DFT results

| compound | theory | remark | result |
|---|---|---|---|
| Bi3Ti on amorphous Al2O3 | r2SCAN with HSE06 band edges | a learned potential made the glass; doubtful | E_F − E_v at the interface 4.127 eV |
| Ga3Ta on amorphous Al2O3 | r2SCAN with HSE06 band edges | a learned potential made the glass; doubtful | E_F − E_v at the interface 4.428 eV |
| crystalline Rh₃Hf/a-HfO₂ interface, interfacial oxygen 2 nm⁻² | r2SCAN with HSE06 band edges | a learned potential made the glass; doubtful | E_F − E_v at the interface 3.465 eV |
| a-Al₀.₈Ta₀.₂O₁.₂₄N₀.₃₁ on 4H-SiC | r2SCAN with hybrid band edges | a learned potential made the glass | valence band offset (4H-SiC relative to Al₀.₈Ta₀.₂O₁.₂₄N₀.₃₁) 1.977 eV |
| Ti3Ni on amorphous Al2O3 | r2SCAN with HSE06 band edges | a learned potential made the glass; doubtful | E_F − E_v at the interface 4.718 eV |
| amorphous Hf0.8Si0.2O1.45N0.36 on 4H-SiC | r2SCAN with hybrid band edges | a learned potential made the glass | valence band offset (4H-SiC relative to Hf₀.₈Si₀.₂O₁.₄₅N₀.₃₆) 1.418 eV |
| Al3Fe on amorphous ZrO2 | r2SCAN with HSE06 band edges | a learned potential made the glass; doubtful | E_F − E_v at the interface 4.311 eV |
| a-Si₀.₉Mg₀.₁O₁.₁₆N₀.₅ on GaN | r2SCAN with hybrid band edges | a learned potential made the glass | valence band offset (GaN relative to Si₀.₉Mg₀.₁O₁.₁₆N₀.₅) 0.461 eV |